Computed values

formula & space group & case & theory & remark & result \\
\hline
(100)-oriented MoW surface & P4/nmm, tetragonal & 8.9-Å-thick slab & HSE12s & - & work function φ 4.82 eV \\
Al$_{5}$RuNbTi & P4/mmm, tetragonal & - & HSE06 & - & theoretical band gap E$_{g}$ 0.00 eV \\
CrMgRbF$_{6}$ & P312, trigonal & Mn on the Cr site, 1 out of 6 & PBE0-1/3 & doubtful & theoretical maximum gap around the Fermi energy 5.616 eV \\
(11$\bar{2}$0)-oriented Li$_{4}$NaNBr$_{2}$ surface & R$\bar{3}$m, rhombohedral & 7.6-Å-thick slab & PBEsol & - & theoretical E$_{g}$^dir 1.221 eV \\